Simulation summary

With DFT-HSE06, we obtain for PbAs in P63/mmc, #194 (remark: doubtful: it includes the strain energy of another functional's geometry) a formation energy from the elements of 0.10 eV atom⁻¹.